Computed values

* Pb3Hf2TiO9 (lead hafnium titanium oxide) [P4/mmm], 8 GPa: r2SCANh calculated band gap 2.78 eV
* BaZn2P2 (barium zinc phosphide) [P-3m1]: HSEsol calculated band gap 1.11 eV
* rock-salt KBr [Fm-3m]: PBE+D3 calculated band gap 4.25 eV; vs measured: band gap = 7.5 eV (NaCl structure, approximate value)
* InScAl2N4 (indium scandium aluminum nitride) [Pmm2]: SCAN calculated band gap 1.55 eV
* CaCl2 (calcium chloride), sheet, uniaxial strain of -3% in the sheet plane, transverse to the shortest primitive vector: HSE06@PBE calculated band gap 7.53 eV
* GeSi2N4 [P2_1/m]: GFN1-xTB (tight binding) calculated band gap 3.69 eV
* SrCaHfNbO6 [F-43m]: DFT-PBEsol calculated band gap 0.00 eV
* Cs2TlBiBr6 (cesium thallium bismuth bromide) [P4/mmm], P4/mmm ordering, 33% unlike pairs: PBE+D3(BJ) calculated band gap 0.00 eV
* TaWMo2C4 [P-6m2], +3% uniaxial strain along [1-100], other dimensions held: AM05 calculated band gap 0.00 eV
* KAu3S2 (potassium gold sulfide) [C2/m], +1.5% [001] uniaxial strain: PBE0@PBE calculated band gap 2.77 eV
* AgAlSSe [Cc]: DFT (LDA) calculated band gap 1.61 eV
* Sc3AlN4 [Pmmm]: GW (G0W0 from PBEsol) calculated band gap 1.21 eV
* Li2TaVO6 (lithium tantalum vanadium oxide) [R3]: HSE06+D3(BJ) calculated band gap 3.86 eV
* PdCdP4 [Pc], on the lattice of PdZnP4: HSEsol calculated band gap 0.78 eV
* ordered PdGe0.5Si0.5 [P2_1/m], applied [001]–[100] shear of +3%: DFT (r2SCAN) calculated band gap 0.00 eV
* Mg3H4O5 [P-3m1], +2.4% [1-100] uniaxial strain: r2SCAN+D3(BJ) calculated band gap 4.69 eV
* Ba2OTe [P3m1], at 4.5 GPa: DFT-PBE calculated band gap 0.98 eV; vs measured: Ba2OTe (P4/nmm) at ambient pressure: optical gap = 3.0 eV (approximate value)
* BaPd2PAs [P4/mmm]: DFT-PBE calculated band gap 0.00 eV
* Sr2ZrSnO6 (strontium zirconium tin oxide) [I4/m]: DFT (LDA) calculated band gap 4.08 eV
* GeSb2SeTe3, sheet, uniaxial ε = -1% along the shortest lattice translation: PBE0@PBE (remark: doubtful: the step to a band edge, which was taken from another method's bands, may not hold here) calculated band gap 1.67 eV
* MgCdZn4O6 (magnesium cadmium zinc oxide) [P2/m], -0.8% equibiaxial strain in (001): mBJ calculated band gap 2.56 eV
* ScN [P63/mmc], +1.5% biaxial strain in the (0001) plane, other dimensions held: PBE0 calculated band gap 2.17 eV; vs measured: unstrained ScN (Fm-3m): band gap = 0.9 eV
* TiSiC2 [P3m1], +2.4% biaxial strain in the (0001) plane, other dimensions held: hybrid DFT (HSE06) calculated band gap 1.76 eV
* WMo3S7Se [P3m1], -1.5% [1-100] uniaxial strain: PBE+D3(BJ) calculated band gap 0.65 eV